crystal; symmetry; theory; ε_static (point-charge screening)
α-ScO(OH); Pnma; r2SCAN meta-GGA; 11.7
NaYO2; No. 15; r2SCAN meta-GGA; 14.6